Simulation summary

We ran r2SCAN + SOC on monoclinic Zn(H$_2$PO$_4$)$_2$·2H$_2$O (P2$_1$/c, No. 14) and found that its magnitude of the valence-band spin splitting is 0.00 meV, its coefficient α of the SOC-induced valence-band spin splitting is 0.00 eV Å, its conduction-band spin splitting is 0.00 meV and its spin-splitting coefficient α for conduction electrons is 0.00 eV Å.
We ran r²SCAN on orthorhombic CoMnP$_2$ (Pmc2$_1$, No. 26) and found that its closest Co–P contact distance is 2.19 Å and its closest Mn–P contact distance is 2.26 Å.
When monoclinic Cd$_2$CuRb$_3$F$_9$ (C2/m, No. 12) is calculated with r2SCAN shifted to the HSE06 gap, the real part of the refractive index for E ∥ b at 589 nm is 1.49, the principal index of refraction at λ = 589 nm with vibration direction 28° from c is 1.49 and the index of refraction at 30° to the a-axis for a wavelength of 589 nm is 1.51.
We ran r2SCAN+rVV10 on monoclinic C$_{18}$H$_{16}$FNO$_2$ (P2$_1$, No. 4) and found that its ΔE(VB1–VB2) is 0.00 eV.
We ran HSE06 on trigonal VSnCsBr$_6$ (P312, No. 149) and found that its magnitude of the largest V magnetic moment within atomic spheres is 2.44 μB and its magnitude of the largest Sn magnetic moment within atomic spheres is 0.19 μB.
When CsBa2UO5 (Immm) is calculated with r2SCAN+U shifted to the HSE06 gap, the direct optical absorption onset E$_{onset}$ at 1 μm⁻¹ is 4.96 eV, the calculated offset of the absorption onset above the band gap is 1.54 eV, the direct optical absorption onset E$_{onset}$ at 10 μm⁻¹ is 5.46 eV, the absorption coefficient at 589 nm from direct transitions is 0.00 per μm and the maximum theoretical PV efficiency for a 0.5-micrometer-thick absorber (direct absorption only) is 0.3 %.
When orthorhombic Rb$_2$CrCl$_5$·H$_2$O (Pnma, No. 62) is calculated with r2SCAN+U shifted to the HSE06 gap, the index of refraction along a at a wavelength of 589 nm is 1.69, the real part of the refractive index for E ∥ b at 589 nm is 1.75 and the refractive index n in the crystallographic c direction at λ = 589 nm is 1.73.
We ran HSE06 on orthorhombic OsCrO$_4$ (Cmmm, No. 65) and found that its calculated band gap is 0.64 eV.
When orthorhombic Cs$_6$SF$_4$ (Cmcm, No. 63) is calculated with r2SCAN+rVV10, the Cs 5p orbital occupancy per atom is 5.9, the centroid of the occupied Cs 5p PDOS (E$_{VBM}$ = 0) is -8.60 eV, the S 3p orbital occupancy per atom is 5.4, the centroid of the occupied S 3p PDOS (E$_{VBM}$ = 0) is -0.38 eV, the F 2p orbital occupancy per atom is 5.8 and the centroid of the occupied F 2p PDOS (E$_{VBM}$ = 0) is -3.75 eV.
We ran r²SCAN on half-Heusler SnIrTi and found that its logarithmic volume derivative of the magnetic moment is 0.92 and its bulk modulus B is 157 GPa.
When tetragonal SnPt$_6$Rh$_2$ (P4$_2$/mnm, No. 136) is calculated with r²SCAN, the Fermi-level density of states is 0.96 per eV per atom.
When monoclinic Fe$_3$VP$_4$O$_{16}$ (Pm, No. 6) is calculated with r2SCAN+U shifted to the HSE06 gap, the calculated offset of the absorption onset above the band gap is 0.11 eV, the direct optical absorption onset E$_{onset}$ at 10 μm⁻¹ is 4.21 eV, the absorption coefficient at 589 nm from direct transitions is 0.00 per μm and the maximum theoretical PV efficiency for a 0.5-micrometer-thick absorber (direct absorption only) is 10.7 %.
We ran r²SCAN on orthorhombic BiAu$_3$ (Pmmn, No. 59) and found that its reflectance (λ = 450 nm) is 62 %, its reflectance (λ = 550 nm) is 60 %, its reflectance (λ = 633 nm) is 62 % and its reflectance (λ = 650 nm) is 63 %.
When monoclinic MgAgLaTe$_3$ (P2$_1$/m, No. 11) is calculated with r2SCAN+rVV10, the principal component of the electric field gradient at the silver site is 1.24 ×10²¹ V/m², the η$_Q$(Ag) is 0.29, the principal component of the electric field gradient at the lanthanum site is -7.05 ×10²¹ V/m², the η$_Q$(La) is 0.33, the magnitude of the La quadrupole coupling constant is 35.1 MHz and the highest-frequency La NQR line is 7.44 MHz.
When monoclinic PuCaO$_2$I (P2$_1$/m, No. 11) is calculated with r2SCAN+U, the maximum sphere-projected spin moment is 4.19 μB and the stabilization energy of the best altermagnetic state over the best competing magnetic state is -8.5 meV per magnetic atom.
We ran r²SCAN on tetragonal RuNi$_2$MgC (P4/mmm, No. 123) and found that its magnitude of the Ni quadrupole coupling constant is 18.2 MHz, its highest-frequency Ni NQR line is 9.59 MHz, its principal component of the electric field gradient at the ruthenium site is -6.60 ×10²¹ V/m², its η$_Q$(Ru) is 0.00, its magnitude of the Ru quadrupole coupling constant is 73.5 MHz and its highest-frequency Ru NQR line is 22.0 MHz.
We ran r²SCAN on Gd2YCuAl3Si2 (Amm2) and found that its volume per atom is 19.4 A^3/atom.
We ran r²SCAN on tetragonal AuAg$_2$Mg$_3$Sc$_2$ (P$\bar{4}$m2, No. 115) and found that its volume per atom is 19.4 A^3/atom.
We ran r2SCAN + SOC on monoclinic C$_{12}$H$_{14}$Cl$_2$I$_4$N$_2$Pb (P2$_1$/c, No. 14) and found that its magnitude of the valence-band spin splitting is 0.00 meV, its coefficient α of the SOC-induced valence-band spin splitting is 0.00 eV Å, its conduction-band spin splitting is 0.00 meV and its spin-splitting coefficient α for conduction electrons is 0.00 eV Å.
We ran r2SCAN+rVV10 on NaCa2Cl5 (Cmcm) and found that its conduction-band effective mass is 0.48 m0.
When AlMo4Te4Se4 (F-43m) is calculated with r²SCAN, the effective valence band density of states (300 K) is 3.7e+20 per cm³, the separation of the two highest valence bands in the VBM spin channel is 0.00 eV and the separation of the valence-band edges of the two spin channels is 0.00 eV.
We ran r²SCAN on Ba2IrTaO6 (Fm-3m) and found that its O 2p orbital occupancy per atom is 5.0 and its centroid of the occupied O 2p PDOS (E$_{VBM}$ = 0) is -4.20 eV.
We ran r2SCAN+rVV10 shifted to the HSE06 gap on C12H5Cl2N5O7 (P-1) and found that its long-wavelength refractive index is 1.96, its high-frequency dielectric constant ε$_∞$ is 3.82, its 589 nm refractive index is 2.08, its static electronic birefringence is 0.569, its birefringence Δn at 589 nm is 0.734 and its Abbe number V$_d$ is 8.0.
We ran r²SCAN on monoclinic V$_2$Cd$_2$O$_7$ (C2/m, No. 12) and found that its conduction-band density-of-states effective mass is 2.8 m0, its electron effective density of states (Nc) at 300 K is 1.2e+20 per cm³, its energy of the next conduction band above the lowest one is 0.34 eV, its m$_h$* is 2.2 m0, its effective hole mass for density of states calculations is 3.4 m0 and its effective valence band density of states (300 K) is 1.6e+20 per cm³.
When tetragonal AgPd$_3$Y$_2$Si$_4$ (P$\bar{4}$m2, No. 115) is calculated with r²SCAN, the absorption cross section per particle volume (C$_{abs}$/V) for a small sphere immersed in water, 400 to 700 nm is 21 μm²/μm³ and the absorption cross section per particle volume (C$_{abs}$/V) for a small sphere immersed in water, 700 to 1350 nm is 7.3 μm²/μm³.
When rhombohedral Mo$_6$FeNa$_9$O$_{24}$ (R$\bar{3}$, No. 148) is calculated with r2SCAN+U, the energy above the convex hull is 19 meV per atom and the density is 3.38 g/cc.
We ran r2SCAN+rVV10 on PtC10N2H10Cl4 (C2/m) and found that its closest N–H contact distance is 1.03 Å, its closest H–C contact distance is 1.08 Å, its smallest carbon–carbon separation d$_{min}$ is 1.38 Å and its closest Pt–Cl contact distance is 2.31 Å.
We ran r²SCAN on Sr2Pd4Ga3Bi (P-4m2) and found that its volume per atom is 21.3 A^3/atom.
We ran r²SCAN on YZrRh2 (P4/mmm) and found that its reflectance (λ = 450 nm) is 37 %, its reflectance (λ = 550 nm) is 42 %, its reflectance (λ = 633 nm) is 48 % and its reflectance (λ = 650 nm) is 50 %.
When monoclinic Al$_2$CuLa$_2$ (C2/m, No. 12) is calculated with r²SCAN, the ρλ along the worst axis is 31.8 ×10⁻¹⁶ Ω m².
We ran r²SCAN on Cu6FeGeSe8 (F-43m) and found that its G is 18.1 GPa, its Young modulus is 50.1 GPa, its negative ratio of transverse to axial strain is 0.38, its density is 5.68 g/cc, its bulk modulus B is 71.7 GPa and its universal anisotropic index is 0.94.
We ran r²SCAN on orthorhombic Sc$_2$SrS$_4$ (Cmcm, No. 63) and found that its first-order pressure coefficient of the electronic gap is -40.5 meV/GPa, its calculated band gap volume deformation potential is 3.03 eV, its calculated direct-gap volume deformation potential a$_V$ is 2.31 eV and its bulk modulus B is 74.8 GPa.